First-principles data

With PBEsol, we obtain for the (10-10) surface of LiYbCu2P2 (P-3m1) (10.2 Å film) a specific surface energy of 1.73 J/m^2. Calculations on the (110) surface of Ni2AuCu (P4mm) (7.7 Å film) with HSE06 (remark: doubtful: it includes the strain energy of another functional's geometry) yield a specific surface energy of 0.80 J/m^2. With optB88-vdW, we obtain for the Pd(1 1 1) surface (Fm-3m) (17.9 Å film) a specific surface energy of 1.65 J/m^2. In experiments on Pd (fcc, Fm-3m), the mean surface energy is 2.1 J/m². With optPBE-vdW, we obtain for the Pd2Ni2AgIn5(11-20) surface (P3m1) (8.8 Å film) (remark: doubtful: it includes the strain energy of another functional's geometry) a specific surface energy of 0.89 J/m^2. Calculations on the CaAl2Te4(1 0 0) surface (P4/nbm) (8.0 Å film) with HSE06 yield a specific surface energy of 0.13 J/m^2. Calculations on the (001) surface of VNiGe (P21/m) (13.4 Å film) with LDA (remark: doubtful: it includes the strain energy of another functional's geometry) yield a specific surface energy of 2.71 J/m^2. With PET-OMat-S (machine-learned potential), we obtain for the MgSc3Fe2(1 1 0) surface (P4/mmm) (8.8 Å film) a specific surface energy of 1.31 J/m^2. With r2SCAN+D3(BJ), we obtain for the CaRhSiN(1 0 0) surface (P4/nmm) (3.9 Å film) a specific surface energy of 1.62 J/m^2. With MACE-MPA-0 (machine-learned potential), we obtain for the half-Heusler TiNiGe(1 1 0) surface (7.9 Å film) a specific surface energy of 1.82 J/m^2. With MACE-MPA-0 (machine-learned potential), we obtain for the Zr3Fe(1 0 0) surface (Cmcm) (6.5 Å film) a specific surface energy of 1.78 J/m^2. Calculations on the Fe2Nb2O7(1 1 0) surface (C2/m) (10.0 Å film) with PBEsol yield a specific surface energy of 0.31 J/m^2. With HSE06, we obtain for the (101) surface of ScHf4Rh5 (P4/mmm) (6.3 Å film) (remark: doubtful: it includes the strain energy of another functional's geometry) a specific surface energy of 2.11 J/m^2.